compound; case; functional; remark; result
gaseous CoCl2(NCMe)⁺; quintet, cation of: (acetonitrile)dichlorocobalt; r2SCAN-D4//ωB97X-D3(BJ); the triplet is spin-contaminated, so the true gap may differ much; triplet–quintet electronic energy gap, E(triplet) − E(quintet) 0.97 eV
aqueous [Zn(C3H3O4)(H2O)5]⁺; "octahedral, singlet, ligand bound by 1 carboxyl O, protonated at carboxyl O; ligand, in any protonation state: malonate"; ωB97M-V/SMD//B3LYP-D4 with no outer waters; -; "Zn charge in Knizia's intrinsic atomic orbital scheme 1.56 e; intrinsic atomic orbital charge on the malonate ligand -0.75 e; mean IAO partial charge on the H₂O ligands 0.04 e; IAO charge on the most positive H 0.434 e"